First-principles data

Hf₂Pt₂Cu₂InAl (P-4m2) by r2SCAN meta-GGA → mean Bader charge on hafnium atoms 1.72 e, mean Bader charge on platinum atoms -2.20 e, mean Bader charge on copper atoms -0.48 e, mean Bader charge on indium atoms 0.29 e, mean Bader charge on aluminum atoms 1.64 e
Zn₃GaAlSe₆ (R3) by r2SCAN meta-GGA → mean Bader charge on zinc atoms 0.82 e, mean Bader charge on gallium atoms 1.11 e, mean Bader charge on aluminum atoms 2.22 e, mean Bader charge on selenium atoms -0.96 e